Calculated properties

formula; symmetry; theory; result
Cu13TiSb3S16; P-43n; r2SCAN with spin–orbit coupling; "ΔSO 0.058 eV; spin-orbit-induced spin splitting in the valence band 0.00 meV; spin splitting of the conduction band 0.00 meV"
CuAl₅Te₈; C2; r2SCAN with spin–orbit coupling; "ΔSO 0.41 eV; spin-orbit-induced spin splitting in the valence band 0.00 meV; valence-band spin-splitting strength αv 0.10 eV Å; spin splitting of the conduction band 0.00 meV; conduction-band spin-splitting coefficient α 0.24 eV Å"
BaGa₂Se₄; I422; r2SCAN with spin–orbit coupling; "ΔSO 0.38 eV; spin-orbit-induced spin splitting in the valence band 0.00 meV; spin splitting of the conduction band 0.00 meV"
Cu₂CdSiSe₃S; Cm; r2SCAN with spin–orbit coupling; "ΔSO 0.074 eV; spin-orbit-induced spin splitting in the valence band 1 meV; valence-band spin-splitting strength αv 0.09 eV Å; spin splitting of the conduction band 2 meV; conduction-band spin-splitting coefficient α 0.19 eV Å"